First-principles data

An H atom (of a hydroxyl; nearest O at 0.967 and 2.45 Å; its O has Ga at 2.15 Å (which has 5 O), In at 2.16 Å (5 O)) at interstitial H (charge +1; as a hydroxyl; nearest metals Ga at 2.6 Å, In at 2.6 Å, In at 2.6 Å, In at 3.0 Å and Zn at 3.2 Å) in a-In–Ga–Zn–O with cation ratio In:Ga:Zn = 3:1:1 was studied in r2SCAN meta-GGA (remark: such values missed their lab check, which had only other elements; a learned potential made the glass), where its ²H quadrupole coupling constant C_Q equals 0.300 MHz and its quadrupole asymmetry parameter η equals 0.03. An H atom (neighbours Ga at 1.65 Å (which has 3 O), Zn at 1.70 Å (3 O); nearest O at 2.52 and 2.75 Å) at an O vacancy holding two H (charge +2; as one H on metal and a hydroxyl; the missing O was bonded to 1 In, 1 Ga and 2 Zn; nearest metals Ga at 1.9 Å, Zn at 2.1 Å, Zn at 2.5 Å, In at 2.6 Å and Ga at 3.5 Å) in amorphous InGaZnO4 cooled from the melt at 3 K/ps was studied in LAK on r2SCAN geometries (remark: such values missed their lab check, which had only other elements; a learned potential made the glass; includes a lasting rearrangement of the glass), where its ²H quadrupole coupling constant C_Q equals 0.081 MHz and its quadrupole asymmetry parameter η equals 0.27.